| Crystal | Space group | System | Functional | Remark | Result |
|---|---|---|---|---|---|
| BaZrSn2O6 | P4mm | - | PBEsol+U | doubtful | hole eff. mass (directional harmonic avg.) 1.786 m₀ |
| C8H18N2O4 | C2/m | at 2 GPa | HSE06+D3(BJ) | doubtful | hole eff. mass (directional harmonic avg.) 3.262 m₀ |
| Ca2BiNbO6 | C2/m | -2% uniaxial strain along [010] | GLLB-SC | - | hole eff. mass (directional harmonic avg.) 0.627 m₀ |
| SrSiO3 | Pm-3m | - | TASK | doubtful | hole eff. mass (directional harmonic avg.) 0.920 m₀ |
| MgCdZn4O6 | P3m1 | - | r²SCAN | - | hole eff. mass (directional harmonic avg.) 0.823 m₀ |
| Na2TaVS4 | P-6 | - | MS0 | doubtful: the gap is so narrow that the bands may be inverted | hole eff. mass (directional harmonic avg.) 0.592 m₀ |
| Hf2TiSiO8 | P2/m | at 3 GPa | rev-vdW-DF2 | - | hole eff. mass (directional harmonic avg.) 1.865 m₀ |
| Cd2SSe | P3m1 | +3.38% shear strain between [11-20] and [1-100] | r²SCAN | - | hole eff. mass (directional harmonic avg.) 0.347 m₀; strain energy 1.478 meV per atom; shear stress σ_s 0.511 GPa |
| C14H4Se12 | P-1 | - | r²SCAN+D3(BJ)-ATM | - | hole eff. mass (directional harmonic avg.) 1.340 m₀ |
| CsCl-type CsBr | Pm-3m | - | LDA | - | hole eff. mass (directional harmonic avg.) 0.889 m₀ |
| C14H8N2 | P21 | at 1.5 GPa | SCC-DFTB+LJ (tight binding) | doubtful: this method may have relaxed the cell to another structure than the given one | hole eff. mass (directional harmonic avg.) 6.488 m₀ |
| LiAgIn2Se4 | I-4 | +1% biaxial strain in the (100) plane | GLLB-SC | - | hole eff. mass (directional harmonic avg.) 0.456 m₀ |
| Bi2InS4I | C2/m | - | r²SCAN | - | hole eff. mass (directional harmonic avg.) 0.783 m₀ |
| C7H5IO2 | P21 | - | rVV10 | - | hole eff. mass (directional harmonic avg.) 1.729 m₀ |
| β-Ga2Se3 | - | +3.6% shear strain between [100] and [010] | GGA-PBEsol | - | hole eff. mass (directional harmonic avg.) 0.280 m₀; strain energy 2.440 meV per atom; shear stress σ_s 0.889 GPa |
| KRb3Li4Te4 | I4mm | -1.5% biaxial strain in the (001) plane | GGA-PBEsol | doubtful | hole eff. mass (directional harmonic avg.) 0.726 m₀ |